First-principles data

KBCN in #9 / r²SCAN / net magnetic moment μ 0.00 Bohr magnetons per atom
SiP<sub>4</sub>S<sub>4</sub> in #81 / optB86b-vdW / net magnetic moment μ 0.00 Bohr magnetons per atom
strontium thiogallate in #66 / r²SCAN / net magnetic moment μ 0.00 Bohr magnetons per atom
Li2MgF4 in Pbam / r²SCAN / net magnetic moment μ 0.00 Bohr magnetons per atom
CsSn<sub>2</sub>IBr<sub>4</sub> in #140 / r2SCAN+rVV10 / net magnetic moment μ 0.00 Bohr magnetons per atom
NaTlTe in #129 / r2SCAN+rVV10 / net magnetic moment μ 0.00 Bohr magnetons per atom
B19 VPt in Pmma / r²SCAN / net magnetic moment μ 0.00 Bohr magnetons per atom
MgNiCu<sub>4</sub> in #65 / r²SCAN / net magnetic moment μ 0.00 Bohr magnetons per atom
zinc thioaluminate in #121 / r²SCAN / net magnetic moment μ 0.00 Bohr magnetons per atom
sodium fluoroborate in #82 / r2SCAN+rVV10 / net magnetic moment μ 0.00 Bohr magnetons per atom
Ca2Hg2Te in R-3m / r²SCAN / net magnetic moment μ 0.00 Bohr magnetons per atom
Ti<sub>4</sub>CdInC<sub>2</sub> in #187 / GGA-PBEsol / net magnetic moment μ 0.00 Bohr magnetons per atom